Calculated properties

At the DFT-r2SCAN level, a Si dangling bond (backed by three O) with added H near the interface of nitrided SiO2 on Si0.75Ge0.25(110) strained to Si (6.1 Å into the amorphous SiO2 from interface 1) (remark: one site in one model; shallow levels aren't counted; a lower structure may be missing) shows a thermodynamically stable charge state for all Fermi levels in the Si0.75Ge0.25 gap of 0.00 e.
According to HISS, a Si dangling bond (backed by two Ge and one O) with As in place of the Si near the interface of HfO2/SiO2 on Si0.75Ge0.25(001) strained to Si (d = 0.4 Å from interface 4 into Si0.75Ge0.25, lower Si0.75Ge0.25(001)/SiO2 interface) (remark: one site in one model; shallow levels aren't counted) has a thermodynamically stable charge state for all Fermi levels in the Si0.75Ge0.25 gap of 0.00 e.